First-principles data

| formula | symmetry | case | theory | remark | aluminum-27 A-tensor principal value closest to zero [MHz] | principal ²⁷Al hyperfine coupling of second-largest magnitude [MHz] | principal ²⁷Al hyperfine coupling of largest magnitude [MHz] |
|---|---|---|---|---|---|---|---|
| θ-alumina | - | Si dopant on an Al site ($\mathrm{Si_{Al}}$), charge 0, spin 1/2, on the Al site with 4 O at a mean 1.77 Å, about C1 symmetry, nucleus: Al with 6 O at 1.82 to 2.01 Å, 3.28 Å from the atom with the most spin | DFT-HSE06 | this charge is never the stable one; the isotropic part lacks core polarization | 79.5 | 79.5 | 90.7 |
| aluminum nitride | - | Mg dopant on an Al site complexed with a Hf dopant on an Al site ($\mathrm{Mg_{Al}}$–$\mathrm{Hf_{Al}}$), charge +1, spin 1/2, about Cs symmetry, nucleus: Al with 4 N at 1.87 to 1.91 Å, 1.91 Å from the atom with the most spin, mean of 2 alike | DFT-HSE06 | the isotropic part lacks core polarization | -24.1 | -26.8 | -27.7 |
| monoclinic hafnium oxide | - | S dopant on an O site complexed with an Al dopant on a Hf site ($\mathrm{S_{O}}$–$\mathrm{Al_{Hf}}$), charge 0, spin 1/2, on the O site with 3 Hf at a mean 2.08 Å, about C1 symmetry, nucleus: Al with 4 O at 1.76 to 2.09 Å and 1 S at 2.25 Å, part of the defect, 2.25 Å from the atom with the most spin | DFT-HSE06 | this charge is never the stable one; the isotropic part lacks core polarization | -5.98 | -8.20 | -8.99 |
| zircon (ZrSiO$_{4}$) | - | Al dopant on a Si site complexed with an Al dopant on a Si site ($\mathrm{Al_{Si}}$–$\mathrm{Al_{Si}}$), charge -1, spin 1/2, about Cs symmetry, nucleus: Al with 4 O at 1.73 Å, part of the defect, 3.3 Å from the atom with the most spin | DFT-HSE06 | this charge is never the stable one; the isotropic part lacks core polarization | -1.84 | -2.90 | -3.28 |
| diamond (carbon) | - | vacancy complexed with a substitutional Al atom ($\mathrm{V_{C}}$–$\mathrm{Al_{C}}$), charge -1, spin 1, about D3d symmetry, nucleus: Al with 6 C at 2.02 Å, part of the defect, 2.02 Å from the atom with the most spin | DFT-HSE06 | the isotropic part lacks core polarization | -80.8 | -85.7 | -85.7 |
| HfZrO4 | Pc | Al on Zr's site next to Ti on Hf's site, polar orthorhombic phase, Hf and Zr in alternate (001) planes, charge 0, spin 1/2, about C1 symmetry, nucleus: Al with 6 O at 1.92 to 1.98 Å, part of the defect, 1.97 Å from the atom with the most spin | DFT-HSE06 | a lower, rearranged state exists; the isotropic part lacks core polarization | -21.2 | -23.9 | -24.3 |